Computed values

| formula | space group | theory | remark | formation enthalpy [eV atom⁻¹] |
|---|---|---|---|---|
| GaAl5Sb4As2 | Pm | GGA-PBEsol | doubtful: it includes the strain energy of another functional's geometry | -0.21 |
| GaSc2AlB2N6 | Cm | GGA-PBEsol | doubtful: it includes the strain energy of another functional's geometry | -1.10 |
| lead hafnium titanium oxide Pb2HfTiO6 | I4/m | MACE-MPA-0 (machine-learned potential) | - | -2.58 |
| magnesium tin oxide MgSnO2 | P21/m | GGA-PBEsol | - | -1.89 |